Computed values

Si(100)-(2×1), with one H on each dimer atom, reaction Si-H* + Sb(NMe2)3 → Si-Sb(NMe2)2* + HNMe2 (ligand exchange on a hydrogen-ended surface), 1.18 nm² cell
functional: HSE06-D3(BJ)//r²SCAN+rVV10
remark: not checked against measurements
activation energy from the adsorbed state: 0.54 eV
ΔE‡ measured from the infinitely separated reactants: -0.30 eV
ΔE‡_rev (adsorbed products): 0.52 eV

bare AlN(10-10), etch step *NH2 + *NH → *N + NH3(g) (NH3 forming from NH2 and a neighbouring NH; once the site has reacted with 3 HBr), 0.93 nm² cell
functional: rev-vdW-DF2//r²SCAN+rVV10
remark: not checked against measurements; the initial surface may have a lower form
energy barrier: 2.94 eV
ΔE‡_rev (adsorbed products → TS): 0.26 eV

diamond(111) otherwise covered with H, reaction PH2* → PH* + H* (decomposition of an adsorbed fragment; the group's H moves to a surface C atom that is two bonds from its site) at two neighbouring top atoms (C-PH2 and bare C), slab area 0.88 nm² per cell
functional: HSE06-D3(BJ)//r²SCAN+rVV10 with a ωB97M-V cluster correction
remark: r2SCAN+rVV10 missed its lab check on barriers
activation energy: 0.46 eV
barrier ΔE‡ to the back reaction: 1.35 eV

α-cristobalite SiO2(101) with 4.9 single silanols per nm², reaction O-BF2* + H2O → O-BF(OH)* + HF (co-reactant's ligand exchange; following O-H* + BF3 → O-BF2* + HF; the grafted B is bonded to one O of the surface), 1.63 nm² cell
functional: RPBE//r²SCAN+rVV10
remark: r2SCAN+rVV10 missed its lab check on barriers
activation energy from the adsorbed state: 0.74 eV
energy of the activated complex with the isolated reactants taken as zero: 0.33 eV
ΔE‡_rev (adsorbed products → TS): 0.46 eV
overall activation energy (maximum energy increase from any state to any later state, including desorption): 0.74 eV

MgF2(110), ligand transfer F* + Al(C2H5)3 → C2H5* + AlF(C2H5)2, which hands C2H5 to a top Mg atom (originally bonded to 5 F), 1.58 nm^2 surface supercell
functional: rev-vdW-DF2//r²SCAN+rVV10
remark: r2SCAN+rVV10 missed its lab check on barriers; a higher saddle may lie on the way; a lower path may exist
activation energy from the adsorbed state: 1.24 eV
relative energy of the transition state, with the separated reactants as zero: -0.22 eV
barrier for the reverse step, starting from the adsorbed products: 0.51 eV
overall energy barrier, desorption included (largest energy rise from any state to any later state): 3.10 eV

Si0.5Ge0.5(100)-2×1 with one Cl saturating the dangling bond of each dimer atom, etch step (*Ge)GeCl3 + H(g) → *Ge• + GeHCl3(g) (H• breaking the last Ge-Ge back bond; once the site has reacted with 2 Cl2), at a site with one Ge that starts bonded to Cl at 2.17, Cl at 2.17, Cl at 2.19 and Ge at 2.57 Å, whose 2.57 Å bond breaks, 1.22 nm² cell
functional: RPBE//r²SCAN+rVV10
remark: r2SCAN+rVV10 missed its lab check on barriers; a lower path may exist; includes the strain of a crowded layer; one random arrangement of the alloy; semilocal DFT tends to lower or remove radicals' barriers
activation energy from the adsorbed state: 0.36 eV
transition-state energy minus the sum of the isolated reactant energies: 0.44 eV
overall activation energy (maximum energy rise from any state to any later state, desorption included): 0.44 eV

clean GaP(110) slab, etch step CH3Cl(g) → CH3 (on 1 P) + Cl (on 1 Ga) (CH3Cl breaking its C-Cl bond), 1.25 nm^2 surface supercell
functional: r²SCAN+rVV10
remark: not checked against measurements
activation energy from the adsorbed state: 0.66 eV
relative energy of the transition state, with the separated reactants as zero: 0.07 eV
activation barrier in the reverse direction: 1.92 eV
max_(i<j) (Ej − Ei) along the reaction path: 0.66 eV

clean SnO2(110) surface of rutile, reaction Hf(NMe2)4 → Hf(NMe2)3* + NMe2* (dissociative adsorption), periodic surface cell, 1.29 nm²
functional: rev-vdW-DF2//r²SCAN+rVV10
remark: r2SCAN+rVV10 missed its lab check on barriers; a higher saddle may lie on the way; an electron probably moves on adsorption; charge probably enters the slab's conduction band, so it's sensitive to the k-mesh and method; its electronic state is in doubt; sensitive to the slab's thickness; the saddle covers only a later part of the step; the surface has already gained unpaired spins
activation energy from the adsorbed state: 0.77 eV

clean GaAs(110) surface, reaction Ga(CH3)3(g) → Ga(CH3)2* + CH3* (dissociative adsorption; Ga(CH3)2 goes to the Sb atom and CH3 to the Ga atom) at two bonded surface atoms (bare Ga and bare Sb), periodic surface cell, 1.35 nm²
functional: r²SCAN+rVV10
remark: this method missed its lab check on barriers
activation energy from the adsorbed state: 0.22 eV
ΔE‡ measured from the infinitely separated reactants: -0.65 eV
ΔE‡_rev: 0.55 eV
ΔE‡_overall, largest rise from any state to a subsequent one: 0.22 eV

β-Si3N4(0001) functionalized with 6.0 NH2 and 6.0 NH per square nanometer, reaction N-SiH2(NMe2)* + NH3 → N-SiH2(NH2)* + HNMe2 (co-reactant's ligand exchange; following N-H* + SiH2(NMe2)2 → N-SiH2(NMe2)* + HNMe2; the grafted Si is bonded to one NH of the surface), slab area 1.50 nm² per cell
functional: HSE06-D3(BJ)//r²SCAN+rVV10 with a ωB97M-V cluster correction
remark: r2SCAN+rVV10 missed its lab check on barriers
activation energy from the adsorbed state: 1.55 eV
energy of the activated complex with the isolated reactants taken as zero: 1.28 eV
ΔE‡_rev (adsorbed products → TS): 1.41 eV

fluorinated β-Ga2O3(010) with 11.6 F/nm², ligand transfer F* + BCl3 → Cl* + BFCl2, which hands Cl to a top Ga atom (originally bonded to 3 F and 2 O), 1.37 nm^2 surface supercell
functional: HSE06-D3(BJ)//r²SCAN+rVV10
remark: r2SCAN+rVV10 missed its lab check on barriers; no saddle was found; the ligand ends on another atom; the surface is metastable, as it has a lower form
activation energy from the adsorbed state: 0.50 eV

mono-H-terminated Ge(111), one H per top-layer Ge, etch step (*Ge)SiBr3 + Br(g) → *Ge• + SiBr4(g) (Br• breaking the last Si-Ge back bond, from the Si side), 1.25 nm^2 surface supercell
functional: RPBE//r²SCAN+rVV10
remark: r2SCAN+rVV10 missed its lab check on barriers; a barrierless path may exist; its electronic state is in doubt; semilocal DFT tends to lower or remove radicals' barriers; the gas has taken charge in one state, which semilocal DFT tends to put too low
activation energy from the adsorbed state: 0.24 eV